Computed values

crystal	space group	system	theory	remark	result
monoclinic HfO2	P21/c	Ca on Hf's site next to interstitial Cu, charge 0, spin 1/2, about C1 symmetry, nucleus: O with 1 Cu at 1.90 Å, 2 Hf at 2.05 to 2.13 Å and 1 Ca at 2.32 Å, 1.9 Å from the atom with the most spin	r²SCAN on HSE06 geometries	-	¹⁷O nuclear quadrupole coupling e²Qq/h -3.87 MHz; net spin within the atom's Voronoi cell 0.104 electrons
α-AlF3 (11-20) surface	-	reaction Al* + 3 F* + 2 SiI4(g) → Al vacancy + AlFI2(g) + 2 SiFI3(g) at a top Al atom (originally bonded to 5 F), A = 1.39 nm² per surface cell	RPBE//r²SCAN+rVV10	r2SCAN+rVV10 missed its lab check on which materials etch	overall reaction energy, normalised to the number of atoms removed 1.82 eV
(0001)-oriented wurtzite-type Al0.67Sc0.33N between Ru(0001) electrodes at zero bias	-	8 cation planes thick, ordered alloy with zigzag chains of the rarer cation, hcp Ru strained to fit the film, abrupt single-domain model, with 1/3 N removed for each outermost cation at its top interface	PBEsol with a finer k-mesh on r²SCAN+rVV10 geometries	not checked against measurements	energy of the up-polarized state relative to the down-polarized state 0.47 J/m²
pristine tungsten (110) substrate	-	C atom (in C5H5; bonded to H and 2 C, and to W of the surface; C-C 1.47 to 1.49 Å, C-surface W 2.13 Å; one of 2 alike) of the adsorbed product of the step CoCp2 → Co(C5H5)* + C5H5*, adsorption density 0.88 nm⁻²	RPBE ΔSCF on r²SCAN+rVV10 geometries	not checked against measurements; the product may have lower forms	EB(C 1s) + Φ(adsorbate-free surface) − EB(C 1s of C bonded to 4 H in gas-phase CH4) -2.44 eV
a-In-Ga-O (cation ratio In:Ga = 1:5)	-	Ga atom (neighbours O at 1.90, 1.90, 1.95 and 2.05 Å; H at 1.66 Å; nearest metal Ga at 2.86 Å; 1.66 Å from the defect) at an O vacancy holding two H (charge 0; as two H on metals; the missing O was bonded to 3 Ga; nearest metals Ga at 2.0 Å, Ga at 2.1 Å, Ga at 2.5 Å, Ga at 3.4 Å and In at 3.5 Å)	HSE06 ΔSCF on r²SCAN geometries	not checked against measurements; a learned potential made the glass	Ga 2p BE shift vs. mean Ga BE of the defect-free film -0.26 eV
Al(N(CH3)2)2(Me-amd) adsorbed on Al-terminated Ni2Al3(10-11)	-	Me-amd: N,N'-dimethylacetamidinate	detailed balance with unit sticking on r²SCAN+rVV10//rev-vdW-DF2	the same calculation in rev-vdW-DF2 missed its lab check on binding energies	log10 of the desorption rate constant in s⁻¹ at 200 °C -12.8; log10 of the desorption rate constant in s⁻¹ at 300 °C -6.5; log10 of the desorption rate constant in s⁻¹ at 400 °C -2.2
the reaction MoCl5* → MoCl4* + Cl* on Mo(321) precovered with 5.4 Al per nm²	-	1.11 nm² cell	r²SCAN+rVV10//rev-vdW-DF2	the same calculation in rev-vdW-DF2 missed its lab check on clean surfaces' barriers; the clean surface was searched harder than the layer; the clean surface's value is doubtful; the top lies below the separated reactants or products	ΔETS relative to the clean surface (gas-phase reference for both) 2.42 eV
polar Pca2₁ phase of ZrO2 with 12.5 cat.% Ti	-	-2% biaxial strain relative to the polar phase's (111) plane, lowest-energy orientation for this phase, one Zr28Ti4O64 SQS cell	DFT (PBEsol)	not checked against measurements	energy above the polar Pca2_1 film -0.5 meV per formula unit
reaction Sc(N(CH3)2)3* → Sc(N(CH3)2)2* + N(CH3)2* on Al/Sc-terminated Al3Sc(111) precovered with 10.3 Sc per nm²	-	lateral cell area: 2.03 nm²	RPBE//rev-vdW-DF2	-	energy barrier for the surface reaction from the adsorbed initial state 0.69 eV; transition-state energy referenced to the vapour-phase reactant -2.42 eV; ΔETS relative to the clean surface (gas-phase reference for both) -2.16 eV
HfSiO4	I41/amd	F on O's site next to La on Hf's site, charge -1, spin 1/2, about Cs symmetry, nucleus: La with 7 O at 2.31 to 2.46 Å and 1 F at 2.42 Å, part of the defect, 4.18 Å from the atom with the most spin	r²SCAN on HSE06 geometries	this charge is never the stable one	net spin within the atom's Voronoi cell 0.000 electrons
In2O3 in the amorphous phase	-	O atom (bonded to 4 In; 2.83 Å from the defect) at interstitial H (charge -1; as a hydroxyl; nearest metals In at 2.6 Å, In at 2.7 Å, In at 2.9 Å, In at 3.2 Å and In at 3.2 Å)	DFT (r2SCAN)	such values missed their lab check; a learned potential made the glass; metals trap two of the electrons, and in HSE06 such forms are almost never as stable as charge +1; includes a lasting rearrangement of the glass	electric quadrupole coupling constant C_Q of the O-17 nucleus 3.24 MHz; electric-field-gradient (EFG) asymmetry η 0.28
the aqueous cleavage of the Si-H bond of SiH(NH2)2-H (a cluster model of hydrogen-rich nitride or polysilazane) by HF	-	3 further explicit waters, etchant at 1 mol/L, associative path	r²SCAN-D4/SMD//B3LYP-D4	this method missed its lab check	Gibbs free energy of association of the separated reactants into the reactant complex at 25 °C 3.6 kJ/mol; free energy of the Si–F bond-forming transition state TS1 relative to the isolated reactants at 25 °C 14.3 kJ/mol; free energy of intermediate 1 (adduct) at 25 °C with respect to the separated reactants -50.4 kJ/mol; ΔG(isolated reactants → TS2) at 25 °C (Si-O formation and 2 H transfers in TS2) 9.6 kJ/mol; ΔG of the second intermediate vs. separated reactants (adduct, 25 °C) -73.5 kJ/mol; Gibbs energy of the third transition state relative to the separated reactants, Si-H breaks and H transfer, 25 °C 3.8 kJ/mol
Al(iPr-amd)(C2H5)(ads) → Al(C2H5)(ads) + iPr-amd(ads) on NiAl(100) with Al termination	-	iPr-amd: N,N'-diisopropylacetamidinate	optB88-vdW//rev-vdW-DF2	this method puts whole depositions too far uphill	surface reaction energy ΔE, each adsorbate in its own cell -0.40 eV
pristine (0001) facet of Co	-	ordered monolayer of the sulfonic acid C10H5F17O3S (R-SO3H → RSO3* + ½ H2, R = 1H,1H,2H,2H-perfluorodecyl), 2-molecule cell, 3.81 molecules/nm²	rev-vdW-DF2	this kind of calculation missed its lab check	ML thickness (top atom of uncoated substrate to top atom of film, leaving out H) 15.5 Å
Cu	Fm-3m	Rh-F pair (Rh on Cu's site and F on Cu's site), 108-site supercell, 4.33 Å apart, on lattice sites 4.37 Å apart, sharing 1 host neighbour	RPBE on rescaled r²SCAN geometries	the same calculation in r2SCAN missed its lab check on indium's pairs in Cu and Ag	Eb (positive if bound) 0.007 eV
SiClN(CH3)2* → SiN(CH3)2* + Cl* on Co/Si-terminated CoSi2(110)	-	-	rev-vdW-DF2	-	length of the breaking Si-Cl bond in the transition state 2.79 Å; ν_imag of the transition state (magnitude, slab frozen) 37 cm^-1; net Bader charge of the adsorbate at the transition state -0.25 e; ZPE correction to Ea,fwd -0.03 eV